Q: What does RPBE-D3//r2SCAN+rVV10 give for BuOH adsorbed on amorphous SiO2 with 2.1 OSiMe3 and 2.1 OH per nm² (associative (non-dissociative) adsorption at 0.69 nm⁻²) (remark: not checked against measurements; distant slab atoms move, so it may depend on the cell's size; one small patch, and a learned potential made the glass; the surface is metastable, as it has a lower form)?
A: The E_slab+ads − E_slab − E_ads,free is -0.82 eV.